Calculated properties

Task: estimate the r²SCAN result for boron diffusing interstitially in molybdenum in Im-3m, No. 229 (rate-limiting transition state for 3D diffusion, B adjacent to 4 Mo) (remark: rough, from a coarse k-mesh).
Answer: relaxation volume 10.1 Å3

Q: What does LDA on r²SCAN+rVV10 geometries give for the short-circuited TiN(111)/Pca2_1-Hf0.5Zr0.5O2(001)/TiN(111) heterostructure with each electrode terminated by its Ti plane (8 cation planes thick, ordered alloy, rock-salt TiN strained to fit the film, abrupt single-domain model, polarization counted from cubic fluorite, with 1/2 N added for each outermost cation at its top interface) (remark: not checked against measurements; a band edge is near the Fermi level in r2SCAN+rVV10, so carriers may spill into the film; such voltages were far off in lab checks, mostly with the wrong sign)?
A: The internal bias voltage at zero displacement field (top minus bottom electron barrier height) is 0.11 V.

Task: estimate the harmonic transition-state theory on r²SCAN+rVV10//rev-vdW-DF2 result for the reaction CHNH* → HCN* + H* on Si-terminated C49-TiSi2(021) (axes a < c < b) (remark: the same calculation in rev-vdW-DF2 missed its lab check on barriers).
Answer: log10(k_1/s⁻¹), forward step, T = 200 °C 4.8, log10(k_1/s⁻¹), forward step, T = 300 °C 6.2, log10(k_1/s⁻¹), forward step, T = 400 °C 7.2 and log10 of the reverse rate constant in s⁻¹ at 300 °C, per site at unit coverages 3.8

Q: What does DD-r²SCAN + one-dimensional multiphonon theory with HSE06 coupling give for the Fe_Ga defect in IGZO in P2/m, No. 10 (ordered-cation model, N↑ − N↓ equivalent to 4 μB at q = +1 and 5 μB at q = 0) (remark: other routes probably dominate; depends on where the coupling is taken; such values missed their lab check badly, and real capture can be far faster)?
A: The direct non-radiative multiphonon capture cross-section for electrons at 300 K, defect initially in charge state +1 is 6.1e-22 cm².

Task: estimate the transition-state theory on HSE06-D3(BJ)//r²SCAN+rVV10 result for MoO2Br2 adsorbed on a full inhibitor layer of acetic acid (bound by AcOH + NH2* → C2H3O2* + NH3; 4.3 per nm²), less one molecule per cell, on amorphous Si3N4 surface with 4.3 NH2 nm⁻² and 4.3 NH nm⁻² (A = 1.16 nm² per cell) (remark: not checked against measurements; one patch of a glass that a learned potential made; the slab has a lower form; with estimated vibrations).
Answer: molecular desorption activation energy from the local Arrhenius slope at 400 °C 1.49 eV, log10 of the rate constant for non-dissociative desorption in s⁻¹ at 250 °C 3.5, log10 of the rate constant for non-dissociative desorption in s⁻¹ at 400 °C 6.7 and log10 of the rate constant for non-dissociative desorption in s⁻¹ at 550 °C 8.7

Task: estimate the transition-state theory on optB88-vdW//r²SCAN+rVV10 result for the reaction Mo(NtBu)2(NMe2)2 → Mo(NtBu)2(NMe2)* + NMe2* (Mo(NtBu)2(NMe2)2 = bis(tert-butylimido)bis(dimethylamido)molybdenum) at a full inhibitor layer of trimethoxy(propyl)silane (bound by Si(nPr)(OMe)3 → SiC5H13O2* + CH2O* + ½ H2; 2.0 per nm²) on clean (110) facet of W (cell footprint 1.48 nm², gas pressure set to 10 Pa) (remark: not checked against measurements; a product has no bond to the surface, and might desorb; the inhibitors move aside, over an unknown barrier; with estimated vibrations).
Answer: common logarithm of the rate coefficient for the reverse process (per second) at 250 °C -3.5

Task: estimate the a mean-field microkinetic model on rev-vdW-DF2 (worse than guessing on published processes) result for IrAl-on-IrAl(110) ALD (thermal, Al/Ir-terminated starting surface, Ir(CH2CHCH2)3 → Al(CH3CH(CH2)CH3)3) (doses: 10 Pa for 2 s then 100 Pa for 10 s, with 5 s purges) (remark: this model missed its lab check; the model has no sink for the precursor's carbon, so any that stays limits growth; the cycles deposit an excess of the co-reactant's metal, with solid C favoured; the co-reactant alone keeps depositing its own metal).
Answer: net GPC (Al, 300 °C) 3.4 atoms/nm², net GPC (Ir, 300 °C) 0.0062 atoms/nm², net GPC (Al, 400 °C) 12 atoms/nm² and net GPC (Ir, 400 °C) 0.012 atoms/nm²

Task: estimate the HSE06 result for the N_i defect in monoclinic hafnia (overall spin moment 0 μB when the defect charge is +3, 1 μB when it is +2) (remark: such barriers missed their lab check, and real ones can be far lower).
Answer: non-radiative electron-capture barrier by Marcus theory, starting from charge state +3 2.22 eV

Q: What does harmonic transition-state theory on optB88-vdW//rev-vdW-DF2 give for the elementary step IrO(CHD)* → IrO* + CHD* over Ir(211) (chd: 1,3-cyclohexadiene) (remark: the same calculation in rev-vdW-DF2 missed its lab check on barriers; DFT didn't follow the whole path)?
A: The log10(k_1/s⁻¹), forward step, T = 200 °C is 11.8, the log10(k_1/s⁻¹), forward step, T = 300 °C is 12.0, the log10(k_1/s⁻¹), forward step, T = 400 °C is 12.1 and the log10 of the reverse rate constant in s⁻¹ at 300 °C, per site at unit coverages is 1.9.

Task: estimate the HSE06 result for L12 NbZn3 in Pm-3m, No. 221 (DFT-r2SCAN optimised crystal structure).
Answer: resistivity–mean free path product, constant-λ approximation 14.9 ×10⁻¹⁶ Ω m²

Task: estimate the r²SCAN result for W on Ru's site in Ru in P63/mmc.
Answer: ΔV_rel, 216-site supercell 2.4 Å3, distance from the point-defect atom to the closest ruthenium atom 2.66 Å and QTAIM charge of the W defect atom 0.91 e

Q: What does LAK + a wind-force scattering model give for the jump of one solute Cu atom into a neighboring Au vacancy in Au in Fm-3m (2.92 Å jump with fractional vector 0, 0.5, 0.5) (remark: the same calculation in r2SCAN missed its lab check)?
A: The K (= Z*_w·ρ, j ∥ jump direction, negative along the electron flow) is -46 micro-ohm cm.